DFT results

compound & space group & system & theory & result & experiment \\
\hline
orthorhombic GeSe$_{2}$ & Fdd2, #43 & - & r²SCAN+rVV10 & computed band-gap energy 1.83 eV & GeSe2 (amorphous): optical gap 2.2 eV (optical absorption) \\
orthorhombic GeS & Pnma, #62 & - & r²SCAN+D4 & E$_{form}$ -0.28 eV/atom & formation enthalpy -69 kJ/mol (298 K) \\
cubic PbSr$_{3}$S$_{4}$ & Pm-3m, #221 & - & r²SCAN+rVV10 & cell volume per atom 26.9 Å^3/atom & - \\
Fe5O8 & P43212 & - & r²SCAN+U & net magnetization 0.31 μB/atom & - \\
tetragonal Mg$_{7}$Na$_{2}$K$_{5}$H$_{8}$F$_{13}$ & P-4m2, #115 & carriers: holes & hybrid DFT (HSE06) & smallest principal hole effective mass (HSE06) 0.76 m0; assured hole density-of-states effective mass (HSE06) 1.10 m0; p-type Fermi surface complexity factor calculated with the HSE06 hybrid functional 1.0; assured HSE06 complexity factor for holes 1.0; min[E$_{VB1}$(k) − E$_{VB2}$(k)] for the top two valence bands near the VBM (HSE06) 2.03 eV & - \\
orthorhombic MgTe$_{2}$ & Pbca, #61 & - & HSEsol & computed band-gap energy 1.63 eV & - \\
tetragonal InCuMg$_{2}$ & P4/mmm, #123 & - & DFT (PBEsol) & shear modulus G 23 GPa; E-modulus 60 GPa & - \\
CuSbTeSe & Pnma & - & HSE06+D3 & computed band-gap energy 1.01 eV & - \\